Calculated properties

At the PBEsol ΔSCF on r2SCAN+rVV10 geometries level, a surface In atom (bonded to 5 O, and to Cl of the adsorbate; 0.8 Å below the adsorbate-free surface's top heavy atom; one of 2 alike) beside reacted SiH2Cl2 (split into ClH2Si (on O) and Cl (on In)) on In2O3(111) (bixbyite, clean surface) (coverage 0.56 per nm²) (remark: its lab check passed, but had no case like this; its calibration, in a metal, may not carry over; other products may be lower) shows an In 3d5/2 core ionization energy (relative to the vacuum level of the surface with no adsorbate, calibrated using one experimental peak) of 449.28 eV. At the HSE06 ΔSCF on r2SCAN+rVV10 geometries level, a surface In atom (bonded to 3 P, and to O of the adsorbate; 0.5 Å below the adsorbate-free surface's top heavy atom) beside intact adsorbed H2O2 on clean InP(110) surface (coverage 0.68 per nm²) (remark: its lab check passed, but had no case like this; its calibration, in a metal, may not carry over; at best metastable, as a reacted form is lower) shows an In 3d5/2 core ionization energy (relative to the vacuum level of the surface with no adsorbate, calibrated using one experimental peak) of 449.34 eV.